Calculated properties

We ran LDA on Mo substituting for W (site 1 of 3) in TaW3Se7Te (P3m1) (16.7% Mo) (remark: doubtful: the cells may be in different spin or electronic states, so their differences needn't come from the stated change) and found that its density of states within about 0.4 eV of the Fermi level is 0.266 states/eV per atom.
We ran PBEsol on Sc₃As₂S (C2/m) and found that its elastic Debye temperature is 463.2 K.
We ran SCAN+rVV10 on the (110) facet of SrPdTe (I4₁md) (t_film = 14.1 Å) and found that its electron affinity is 3.19 eV.
We ran HSE06 on the (112̄0) facet of MgHg₃SeTe₃ (R3m) (t_film = 4.5 Å) and found that its calculated band gap is 2.23 eV.
When UAuCu4 (F-43m) is measured, a = 7.079 Å (AuBe5 type, annealed 8 days at 727 C, X-ray diffraction). We ran PBEsol on UAuCu₄ (F4̄3m) (remark: not the ground state) and found that its lattice constant a is 7.020 Å.
When the Hfᵢ⁰ defect in Hf₄SSe₇ (Pm) (24-atom supercell) is calculated with r2SCAN+D3(BJ), the largest shift of a host atom is 0.080 Å.
We ran PBEsol on the (010) surface of HgGeSe (P21/m) (4.0 Å film) and found that its electron affinity is 4.00 eV.
When the Pb_As defect (site 4 of 4) in Zr₇As₄ (P1̄) (sublattice concentration 1/16) is calculated with r2SCAN, the substitution energy is 2.58 eV.
We ran r2SCAN on YbPdPt₄ (Cmmm) (remark: doubtful: two programs disagree under PBEsol) and found that its formation energy is -0.64 eV per atom.
When SnSi₃S₄Te₄ (P1) is calculated with rev-vdW-DF2, the onset of strong absorption (10 per μm) is 1.947 eV, the reflectance at 589 nm is 31.05 %, the refractive index at 589 nm is 3.381, the extinction coefficient at 589 nm is 0.648, the refractive index at 193 nm is 1.875 and the extinction coefficient at 193 nm is 1.808.
When the (001) facet of HfTaSi (I4/mmm) (t_film = 14.5 Å) is calculated with MACE-MPA-0 (machine-learned potential), the surface energy is 1.78 J/m².
We ran SCAN+rVV10 on the Cr_V⁰ defect in V₂Cr₃ (I4/mmm) (25-atom supercell) and found that its density of states within about 0.4 eV of the Fermi level is 0.673 states/eV per atom.
When the Ag_Ru defect in Ta₃Ru (Fm3̄m) (sublattice concentration 1/8) is calculated with HSE06 (remark: doubtful), the substitution energy is 2.90 eV.
We ran rVV10 on W₂VSnS₈ (Imm2) and found that its formation energy is -0.65 eV per atom.
We ran PET-OMat-S (machine-learned potential) on the V_Nb⁰ defect (site 3 of 7) in Nb₁₃W₃ (Amm2) (Nb-rich case, periodic cell with 32 atoms) and found that its formation energy is 3.17 eV.
We ran r2SCAN+D3(BJ)-ATM on Mg₂Zn₃S₅ (C2) and found that its volume is 20.5 Å³ per atom.
When a (101̄0)-cut slab of TiCu₂ (thickness ~7 Å, Ir replacing the outermost Cu atoms) is calculated with r2SCAN, the work function is 5.10 eV.
We ran SOGGA on the V_Sn⁰ defect in La₃SnSb₂ (Immm) (30-atom supercell) and found that its density of states within about 0.4 eV of the Fermi level is 0.537 states/eV per atom.
When a 2D sheet of NbTi₂Mo₂S₁₀ (Cm) (1-layer) is calculated with HSE03, the calculated band gap is 0.00 eV.
When Ta₃MoAs₄P₄ (Cm) is calculated with r2SCAN+SOC, the density of states within about 0.4 eV of the Fermi level is 0.279 states/eV per atom.
We ran r2SCAN on the Xeᵢ⁰ defect in CsSrBr₃ (R3̄) (pure-element reservoirs, 30-atom supercell) and found that its formation energy is 0.44 eV.
When the Au_In⁰ defect in CaAu₂In (Fm3̄m) (pure-element reservoirs, 32-atom supercell) is calculated with r2SCAN+SOC, the formation energy is 0.40 eV.
We ran r2SCAN on Pd3Si4 (C2/m) and found that its formation energy is -0.28 eV per atom.
Experiment gives VO2 (phase not stated) a band gap of 0.6 eV (approximate value). When VO₂ (Pbca) is calculated with BEEF-vdW, the calculated band gap is 0.00 eV.